Computed values

Ba3MnPtO6 (space group R-3c) by PBE+U → net magnetization 0.46 Bohr magnetons per atom
trigonal Cd₃Zn₃SSe₅ (space group P3m1, trigonal) by DFT (PBE) → m_e* 0.09 m_e
monoclinic HfCSe₄ (space group C2/m, monoclinic) by r2SCAN+SOC → computed E_g 0.00 eV
gallium telluride (GaTe), nanosheet by DFT (PBE) → conduction band minimum below the vacuum level 3.88 eV
WNbS3Se, sheet, -0.75% uniaxial strain in its plane, at right angles to a shortest lattice vector by DFT (r2SCAN) (remark: doubtful) → workfunction 5.98 eV
rhombohedral GaBAsBi (space group R3m, rhombohedral) by r2SCAN+rVV10 → average volume per atom 20.8 Å³/atom
trigonal indium scandium aluminum nitride (InScAl₄N₆) (space group P3m1, trigonal) by PET-MAD-S 1.6 (machine-learned potential) → second-order elastic constant C44 68.38 GPa
cubic Au-In compound AuIn₃ (space group Pm-3n, cubic) by PET-OMat-S (machine-learned potential) → second-order elastic constant C11 75.70 GPa, second-order elastic constant C12 40.15 GPa, second-order elastic constant C44 -14.71 GPa
WMo (space group Cmmm), +3% biaxial strain in the (010) plane by DFT (PBE) → average DOS within approximately ±0.2 eV of the Fermi level 0.556 states/eV per atom, mean carrier speed at the Fermi energy 7.537 10⁵ m/s, strain energy per atom 38.15 meV per atom, average in-plane stress (σ_xx + σ_yy)/2 (tensile > 0) 12.77 GPa
tetragonal indium lithium oxide (InLiO) (space group P4/mmm, tetragonal) by DFT (PBEsol) → average volume per atom 13.2 Å³/atom
Pb3Si3N8 (space group P-6) by PBE0 → computed E_g 1.93 eV
Ta5WN3 (space group Cm), -1% biaxial strain in the (100) plane by DFT (r2SCAN) → average volume per atom 13.0 Å³/atom
orthorhombic GeSi₂O₆ (space group C222, orthorhombic) by DFT (PBE) → lattice constant a 5.197 Å, b lattice parameter 9.141 Å, lattice constant c 5.724 Å, volumetric mass density 2.745 g/cm³, average nearest-neighbor distance ⟨d_NN⟩ 1.647 Å, shortest bond length from Si to its first coordination sphere 1.630 Å
monoclinic indium aluminum phosphide (InAl₅P₆) (space group Cm, monoclinic) by GW (G₀W₀@PBE) → computed E_g 2.56 eV
Bi3Sb5 (space group R3m) by DFT (PBE) → second-order elastic constant C44 22.02 GPa, Poisson's ratio (Voigt–Reuss–Hill average) 0.247, speed of sound (longitudinal, polycrystalline) 2.831 km/s, aggregate shear-wave velocity V_S 1.642 km/s, elastic-constant Debye temperature T_D 167.6 K
Na6CS (space group P-6m2) by DFT (PBEsol) → average DOS within approximately ±0.2 eV of the Fermi level 0.225 states/eV per atom